Computed values

With r2SCAN+D3(BJ)-ATM, we obtain for CCu3S4 (space group No. 121) (+1% uniaxial strain parallel to [001]) a volume of 15.2 A^3/atom.
Calculations on AsHfNi6 (space group No. 123) with r²SCAN yield a density of 10.60 g/cm3, a mean nearest-neighbour distance of 2.517 Å, a cell length a of 3.632 Å, a c-axis lattice parameter of 7.192 Å and a ⟨dNN⟩ (Hf site, 12-fold coordination) of 2.599 Å.